DFT results

Crystal & Symmetry & Case & Theory & Remark & Result \\
\hline
MgO$_2$Zn & #6 & substitutional nitrogen on the oxygen site (N$_\text{O}$) (site 2 of 6), 1 of 16 replaced & r²SCAN & - & lattice constant a 5.124 Å; lattice constant b 6.549 Å; lattice constant c 5.674 Å; mean distance from the doped site to its 4 nearest neighbours 2.027 Å; change in volume per atom 0.656 % \\
Mn3Co3Si2 & R3m & (11-20) surface, 5.9 Å film & HSE & - & density of states within about 0.2 eV of the Fermi level 0.146 states/eV per atom; spin polarisation near the Fermi level 86.93 %; largest spin moment on one atom 4.131 μB \\
double perovskite La$_2$MgO$_6$Zr & - & - & GGA-PBEsol & doubtful & electron effective mass 2.67 m_e \\
Ru3Co4Ag & P1 & - & r²SCAN & - & density of states within about 0.4 eV of the Fermi level 0.981 states/eV per atom; spin polarisation near the Fermi level -26.96 %; largest spin moment on one atom 1.974 μB \\
CuPdSn & #139 & - & SCAN & - & density of states within about 0.4 eV of the Fermi level 0.355 states/eV per atom \\
Pt$_2$Sn$_3$ & #194 & - & r²SCAN & - & density of states within about 0.4 eV of the Fermi level 0.308 states/eV per atom \\
MoN$_2$Zn(11$\bar{2}$0) slab & #194 & 5.8 Å thin film & HSE & doubtful: it includes the strain energy of another functional's geometry & surface energy 2.67 J/m2 \\
InNSc$_2$ & #63 & - & HSE & - & density of states within about 0.4 eV of the Fermi level 0.448 states/eV per atom \\